First-principles data

The reaction LaCp3 → C15H14La* + H* (by C-H scission; LaCp3 = tris(cyclopentadienyl)lanthanum) at a full inhibitor layer of aniline (bound by aniline → C6H6N* + ½ H2; 2.7 per nm²) on clean tungsten (110) surface (surface cell area 1.48 nm², p = 10 Pa) was studied in transition-state theory on optB88-vdW//r2SCAN+rVV10 (remark: not checked against measurements; an unconfirmed saddle; the inhibitors move aside, over an unknown barrier; with estimated vibrations), where its Arrhenius activation energy of the reaction from the adsorbed state (250 °C) equals 1.58 eV, its log10 of the rate constant of the reaction from the adsorbed state in s⁻¹ (250 °C) equals -2.1, its log10 of the reverse rate constant in s⁻¹ (250 °C) equals 5.9 and its log10 of the reaction probability per collision (250 °C) equals -7.3.
TiBr4 adsorbed on a full inhibitor layer of aniline (bound by aniline → C6H6N* + ½ H2; 5.4 per nm²) on clean copper (111) surface (surface cell area 1.48 nm², p = 10 Pa) was studied in transition-state theory on r2SCAN+rVV10 (remark: not checked against measurements; with estimated vibrations), where its log10 of the equilibrium fractional coverage by the intact molecule, ignoring reactions (400 °C) equals -10.7.
Within r2SCAN+rVV10, tris(cyclopentadienyl)lanthanum adsorbed on a full inhibitor layer of aniline (bound by aniline + OH* → C6H6N* + H2O; 4.2 per nm²), less one molecule per cell, on amorphous HfO2 with 6.7 OH/nm² (supercell area of 1.19 nm²) (remark: one patch of a glass that a learned potential made) is found to have a shortest distance from the molecule's La to an inhibitor's C of 3.06 Å, a height of the precursor's La above the undisturbed layer's top heavy atom of 0.4 Å and a net Bader charge of the adsorbed molecule of -0.01 e.
The reaction [C4H9S]* + MoCl5 → Cl* + [C4H9S]MoCl4 at a full inhibitor layer of butanethiol (bound by BuSH → C4H9S* + ½ H2; 6.1 per nm²) on clean cobalt (0001) surface (supercell area of 1.47 nm²) was studied in optB88-vdW//r2SCAN+rVV10 (remark: not checked against measurements; a higher saddle may lie on the way; an inhibitor lifts off the surface, over an unknown barrier; from a constrained structure, not a true saddle; includes a rearrangement of the surface; the top may be a constrained point on the way into the layer), where its transition-state energy (relative to the separated reactants) equals 1.66 eV.
Within transition-state theory on r2SCAN+rVV10, the reaction MoO2Cl2 → MoO2Cl2* (between the inhibitors) at a full inhibitor layer of 3-hexyne (bound by hexyne + H* → C6H11*; 2.8 per nm²), less one molecule per cell, on wurtzite CoO(0001) with 5.7 bridging OH per nm² (a model of native cobalt oxide) (surface cell area 1.40 nm², p = 10 Pa) (remark: not checked against measurements; a lower path may exist; a surface atom is drawn up, over an unknown barrier; from a constrained structure, not a true saddle; the reference layer relaxed to a lower form; the top may be a constrained point on the way into the layer; with estimated vibrations) is found to have a log10 of the net rate per site in s⁻¹, ignoring competing reactions (250 °C) of -7.1, a log10 of the net rate per site in s⁻¹, ignoring competing reactions (400 °C) of -2.5 and a log10 of the net rate per site in s⁻¹, ignoring competing reactions (550 °C) of -0.5.
The reaction Ru(dmbd)(CO)3 → RuC9H10O3* (in which the surface's Si-N bond parts; Ru(dmbd)(CO)3 = tricarbonyl(2,3-dimethylbutadiene)ruthenium) on amorphous Si3N4 with 4.3 F and 4.3 NH per nm² (1.16 nm² cell, gas at 10 Pa) was studied in transition-state theory on r2SCAN+rVV10 (remark: this method missed its lab check on sticking probabilities; its edge-sharing tetrahedra may be unusually reactive; one patch of a glass that a learned potential made; the slab has a lower form; with estimated vibrations), where its log10 of the prefactor of the reaction from the adsorbed state in s⁻¹ (250 °C) equals 11.4 and its log10 of the rate constant of the reaction from the adsorbed state in s⁻¹ (250 °C) equals -8.0.
Within r2SCAN+rVV10, the reaction Ru(EtCp)2 → C14H17Ru* + H* (by C-H scission, on the surface's metal atoms; Ru(EtCp)2 = bis(ethylcyclopentadienyl)ruthenium) at a full inhibitor layer of butanethiol (bound by BuSH → C4H9S* + ½ H2; 5.7 per nm²), less one molecule per cell, on Ru(0001) with a (2×2) overlayer of 0.25 ML O in hcp hollow sites (supercell area of 1.76 nm²) (remark: an unconfirmed saddle; the reference layer relaxed to a lower form) is found to have a Bader charge of the reacting C atom at the transition state of -0.18 e and a Bader charge of the reacting H atom at the transition state of -0.08 e.
Within transition-state theory on rev-vdW-DF2//r2SCAN+rVV10, bis(ethylcyclopentadienyl)ruthenium adsorbed on a full inhibitor layer of bis(dimethylamino)dimethylsilane (bound by SiMe2(NMe2)2 + H* → SiC4H12N* + C2H7N; 1.9 per nm²) on amorphous RuO2 film on Ru(0001) bearing 3.8 OH/nm² (model of the native oxide on Ru) (surface cell area 1.57 nm², p = 10 Pa) (remark: not checked against measurements; its electronic state is in doubt; one patch of a glass that a learned potential made; with estimated vibrations) is found to have a log10 of the equilibrium fractional coverage by the intact molecule, ignoring reactions (250 °C) of -8.7.
Within optB88-vdW//r2SCAN+rVV10, the reaction Ru(acac)2(CO)2 → C12H13O6Ru* + H* (by C-H scission; Ru(acac)2(CO)2 = bis(acetylacetonato)dicarbonylruthenium) on bare Mo(110) (1.54 nm² cell) (remark: r2SCAN+rVV10 missed its lab check on barriers; a lower path may exist; the adsorbed molecule has a nearly broken bond) is found to have an activation barrier (from the adsorbed state) of 0.55 eV.
The reaction [C2H5O]* + Mo(CO)6 → [C2H5O]Mo(CO)5* + CO at a full inhibitor layer of ethanol (bound by EtOH → C2H5O* + ½ H2; 6.7 per nm²) on TiN(100) (clean surface) (supercell area of 1.78 nm²) was studied in rev-vdW-DF2//r2SCAN+rVV10 (remark: not checked against measurements; from a constrained structure, not a true saddle; its electronic state is in doubt), where its activation barrier (from the adsorbed state) equals 4.49 eV.
Within ωB97M-V//r2SCAN+rVV10, the reaction O-H* + Ru(dmbd)(CO)3 → O-Ru(CO)3(dmbd·H)* (Ru(dmbd)(CO)3 = tricarbonyl(2,3-dimethylbutadiene)ruthenium) on Si(100)-2×1 fully covered by H–Si–Si–OH dimers with the same orientation along the row (supercell area of 1.18 nm²) (remark: r2SCAN+rVV10 missed its lab check on barriers; the saddle may be that of another motion) is found to have an activation barrier (from the adsorbed state) of 1.55 eV and a transition-state energy (relative to the separated reactants) of 0.82 eV.
Within transition-state theory on rev-vdW-DF2//r2SCAN+rVV10, H2 adsorbed on amorphous WO3 with 4.1 OH per nm² (a model of tungsten's native oxide), carrying the product of MoO2(acac)2 → MoO2(acac)* + acac* (1.46 nm² cell) (remark: not checked against measurements; one patch of a glass that a learned potential made; the precursor's own reaction is doubtful) is found to have a log10 of the rate constant of molecular desorption in s⁻¹ (150 °C) of 12.8, a log10 of the rate constant of molecular desorption in s⁻¹ (250 °C) of 12.8, a log10 of the rate constant of molecular desorption in s⁻¹ (350 °C) of 12.7 and a log10 of the rate constant of molecular desorption in s⁻¹ (450 °C) of 12.7.
Within transition-state theory on ωB97M-V//r2SCAN+rVV10, bis(acetylacetonato)dioxomolybdenum adsorbed on a full inhibitor layer of acetic acid (bound by AcOH + OH* → C2H3O2* + H2O; 5.4 per nm²) on amorphous Al2O3 with 7.2 OH/nm² (supercell area of 1.11 nm²) (remark: not checked against measurements; crowded by its periodic images; one patch of a glass that a learned potential made; the reference layer relaxed to a lower form; the slab has a lower form; with estimated vibrations) is found to have a Arrhenius activation energy of molecular desorption (250 °C) of 0.97 eV, a log10 of the rate constant of molecular desorption in s⁻¹ (150 °C) of 7.0, a log10 of the rate constant of molecular desorption in s⁻¹ (250 °C) of 9.2 and a log10 of the rate constant of molecular desorption in s⁻¹ (350 °C) of 10.7.
Within transition-state theory on HSE06-D3(BJ)//r2SCAN+rVV10, the reaction MoOCl3* + H2 → MoHOCl2* + HCl on AlN(0001), with NH2 on three in four of the top Al atoms and NH3 on the rest, carrying the product of N-H* + MoOCl4 → N-MoOCl3* + HCl (1.00 nm² cell, gas at 10 Pa) (remark: not checked against measurements; the polar slab has an unscreened field; the precursor's own reaction is doubtful) is found to have a log10 of the net rate per site in s⁻¹, ignoring competing reactions (150 °C) of -8.1 and a log10 of the net rate per site in s⁻¹, ignoring competing reactions (250 °C) of -6.0.
Pentakis(dimethylamido)tantalum adsorbed on a full inhibitor layer of acetic acid (bound by AcOH → C2H3O2* + ½ H2; 5.2 per nm²) on bare c-TaN(100) (distorted) (surface cell area 1.54 nm², p = 10 Pa) was studied in transition-state theory on r2SCAN+rVV10 (remark: not checked against measurements; its electronic state is in doubt; the ideal slab's distortion is peculiar to this cell; with estimated vibrations), where its log10 of the equilibrium fractional coverage by the intact molecule, ignoring reactions (250 °C) equals -10.9.
A full inhibitor layer of (dimethylamino)trimethylsilane (bound by SiMe3(NMe2) + H* → SiC3H9* + C2H7N) on Si0.5Ge0.5(100), with OH on each dimer's Si and H on its Ge, on alternate sides of the row (1.22 nm² cell, 3.3 molecules per nm²) was studied in r2SCAN+rVV10, where its highest occupied level of the slab (relative to vacuum) equals -4.34 eV and its lowest unoccupied level of the slab (relative to vacuum) equals -2.84 eV.
Within transition-state theory on r2SCAN+rVV10, the reaction Hf(NMe2)4 → C8H23HfN4* + H* (by C-H scission; Hf(NMe2)4 = tetrakis(dimethylamido)hafnium) at a full inhibitor layer of butanethiol (bound by BuSH → C4H9S* + H*; 3.6 per nm²), less one molecule per cell, on CoSi2(111) (bare, Si-Co-Si termination) (surface cell area 1.10 nm², p = 10 Pa) (remark: not checked against measurements; other bonds change too; with estimated vibrations) is found to have a log10 of the reverse rate constant in s⁻¹ (250 °C) of 7.4.
Within optB88-vdW//r2SCAN+rVV10, (1,3-cyclohexadiene)(methylcyclopentadienyl)iridium adsorbed on a full inhibitor layer of (dimethylamino)trimethylsilane (bound by SiMe3(NMe2) + H* → SiC3H9* + C2H7N; 2.8 per nm²) on amorphous SiO2 with 4.1 OH/nm² (supercell area of 1.45 nm²) (remark: not checked against measurements; one patch of a glass that a learned potential made; the slab has a lower form) is found to have a molecular adsorption energy (negative if bound) of -0.84 eV.